With HSE06, we obtain for CuP2TeO8 [P21/m] a calculated smallest valence-to-conduction band separation at the same k-point of 4.14 eV and a calculated band-gap energy (incl. SOC) of 4.07 eV. With r²SCAN, we obtain for TiNbPd14 [P4/mmm] an absolute value of eQV_zz/h at the niobium nucleus of 14.7 MHz and a frequency of the uppermost Nb NQR line of 2.46 MHz. Calculations on CaCuIrO5 [P1] with r²SCAN yield a magnetization of 0.12 T and a spin polarization at EF of -49 %. Calculations on ZnMnF4 [P21/c] with r2SCAN+U yield a modulus of elasticity in shear of 33.2 GPa, a Young's modulus of 90.1 GPa, a lateral contraction ratio ν of 0.36, a ρ_calc of 4.41 g cm⁻³, an incompressibility K of 102 GPa and a universal anisotropic index of 2.2. Calculations on Mn3S4 [Fd-3m] with HSE06 yield a calculated VBM–CBM gap of 0.0 eV. With r²SCAN, we obtain for V6SnSi [Pm-3] a K0 of 186 GPa. Calculations on Pd2AuGa2 [P4/mbm] with r²SCAN yield a heat of formation of -0.5 eV/atom. Calculations on LiNpSbS4 [Imma] with r2SCAN+rVV10 yield a volume per atom of 25 A^3/atom.